Computed values

compound  system  theory  remark  out-of-plane IR intensity per cell [km/mol]
α-cristobalite SiO2(101) with 4.9 single silanols per nm²  band of the bend of CH bonded to two C and Hf (mixed with the C-C stretch of CH bonded to two C and Hf; the highest in wavenumber of 5 such; 2 modes per cell) at the reacting site after the step O-Hf(C5H5)(NMe2)(OH)* + H2O → O-Hf(C5H5)(OH)2* + HNMe2 (earlier: HfCp(NMe2)3 binds at O-H and loses NMe2 as HNMe2, then H2O replaces the grafted group's NMe2 with OH, releasing HNMe2), 1.6 nm² cell  r2SCAN+rVV10  not checked against measurements; the product may have lower forms  0.9